[r2SCAN+rVV10] Rb2IrBrCl5 (I4mm): field gradient Vzz (Ir) = 6.13 ×10²¹ V/m², field gradient's asymmetry (Ir) = 0.00
[r2SCAN] Sc4MgC2Se (P-6m2, #187): field gradient Vzz (Mg) = -1.30 ×10²¹ V/m², quadrupole coupling size (Mg) = 6.27 MHz, highest NQR line (Mg) = 1.88 MHz, field gradient Vzz (C) = 0.46 ×10²¹ V/m²
[r2SCAN] La8RuRh2Pt (P2/m, #10): field gradient Vzz (Pt) = 16.4 ×10²¹ V/m², field gradient's asymmetry (Pt) = 0.55
[r2SCAN+rVV10] AuS2O6F2 (P-1, #2): field gradient Vzz (Au) = -6.89 ×10²¹ V/m², field gradient's asymmetry (Au) = 0.31, quadrupole coupling size (Au) = 91.1 MHz, highest NQR line (Au) = 46.3 MHz
[r2SCAN] CaLaNi6Pt2B2 (P6/mmm): field gradient Vzz (Pt) = -9.95 ×10²¹ V/m², field gradient's asymmetry (Pt) = 0.00
[r2SCAN] Sr2RhIr3Ge4 (P-4m2): field gradient Vzz (Rh) = 1.87 ×10²¹ V/m²
[r2SCAN] YIr3Si2 (P6/mmm, #191): field gradient Vzz (Ir) = 13.5 ×10²¹ V/m², field gradient's asymmetry (Ir) = 0.29, quadrupole coupling size (Ir) = 267 MHz, highest NQR line (Ir) = 136 MHz
[r2SCAN] Mg3NiPt2In3 (P-62m, #189): field gradient Vzz (Pt) = 5.45 ×10²¹ V/m², field gradient's asymmetry (Pt) = 0.00